Calculated properties

crystal; symmetry; system; method; result
NaHf2VF11; C2/m; -; hybrid DFT (HSE06); "calculated largest Eg near the Fermi energy 5.254 eV; calculated gap between the highest occupied and lowest unoccupied levels 4.052 eV; maximum local spin moment 2.464 μ_B"
Ni2Pt2Al3Si5; Fmm2; -; DFT (r2SCAN); calculated electronic band gap 0.00 eV
(010) Ca3Zn2As4 surface; C2/m; 4.1 Å thick film; hybrid DFT (HSE06); ionization potential (IP) 4.08 eV
In5GaSe3S3; Cm; -; r2SCAN+D3(BJ); electron effective mass 0.16 m₀